NbTiC2 (No. 25) | DFT-HSE06 | lowest zone-center optical phonon frequency (negative if imaginary) -89.47 cm⁻¹
Mg2Zn3Se3Te2 (Cm) | DFT-PBEsol | static dielectric constant ε0 9.6
Li3Tl (Fm-3m) | rev-vdW-DF2 | lowest zone-center optical phonon frequency (negative if imaginary) 182.5 cm⁻¹
AuPt2Zn (I-4m2), -2% biaxial strain in the (001) plane | DFT-r2SCAN | density of states within about 0.2 eV of the Fermi energy 0.604 states/eV per atom | ⟨vF⟩ 4.393 10⁵ m/s | E_strained − E_unstrained 5.858 meV per atom | ⟨σ∥⟩ (tension positive) -3.161 GPa